Calculated properties

With r2SCAN+U, we obtain for the (001) facet of ordered W$_{0.5}$Mo$_{0.5}$O$_{3}$ (P2$_{1}$/c) a VBM depth below vacuum of 8.06 eV.
With r2SCAN+rVV10, we obtain for NaGaS2 (C2) a magnetization M of 0.00 μB/atom.
With RPBE, we obtain for the (121) facet of NiY$_{4}$Te$_{3}$ (P2/c) a DFT-RPBE adsorption energy E$_{ads}$ of H of -0.86 eV, a DFT-RPBE adsorption energy E$_{ads}$ of N of -1.89 eV and a hydrogen adsorption energy minus nitrogen adsorption energy calculated with the RPBE functional of 1.03 eV.
Calculations on Ba2In2Si3O10S (Pca21) with r2SCAN yield a volumetric mass density of 4.80 g/cm³, an energy above the convex hull of competing phases of -8 meV atom⁻¹ and a cohesion energy of 5.76 eV per atom. As measured, Ba2In2Si3O10S (orthorhombic) has a density of 4.837 g/cm³ (X-ray density).
Calculations on In$_{4}$Pt$_{9}$Sc (P6$_{3}$/mmc) with r2SCAN yield a magnetization M of 0.00 μB/atom.
Calculations on α-PbO$_{2}$ with HSE06 yield a magnetization M of 0.00 μB/atom.
With a hydrogen-like model (on r2SCAN+rVV10's band mass), we obtain for S on Cl's site in Tl4SeCl2 (I-42d) (remark: a hydrogen-like estimate) a deepest defect level measured from the nearest band edge of 0.01 eV and a dopant acceptor level above the VBM of 0.01 eV.
With r2SCAN, we obtain for the (11$\bar{1}$) facet of ThCu$_{2}$RaS$_{4}$ (P2$_{1}$) (remark: perhaps lowered by a distortion) a surface formation energy of 0.47 J/m².